Calculated properties

Q: What does r²SCAN+rVV10 give for a neutral Te vacancy in Ba2AgCuTe2F2 (P-4m2) (32-atom cell)?
A: The calculated largest spacing between adjacent energy levels near the Fermi level is 1.454 eV and the calculated energy gap between occupied and unoccupied states is 1.454 eV.

Q: What does HSE give for a substitutional Cl impurity at the O site ($\mathrm{Cl_{O}}$) in Ba$_{2}$FeNbO$_{6}$ (BFN) (Fm$\bar{3}$m) (1 of 24 replaced) (remark: not the ground state; doubtful: the run may have ended in a false, metastable or unconverged electronic or spin state)?
A: The calculated largest spacing between adjacent energy levels near the Fermi level is 2.388 eV and the calculated energy gap between occupied and unoccupied states is 0.000 eV.

Q: What does HSE give for B1 barium monoxide?
A: The calculated largest spacing between adjacent energy levels near the Fermi level is 3.305 eV and the calculated energy gap between occupied and unoccupied states is 3.305 eV.
As measured, it has a band gap of 4.0 eV (rocksalt).

Q: What does TM give for PtSn$_{2}$ZrS$_{8}$ (C2/m)?
A: The calculated largest spacing between adjacent energy levels near the Fermi level is 0.718 eV and the calculated energy gap between occupied and unoccupied states is 0.718 eV.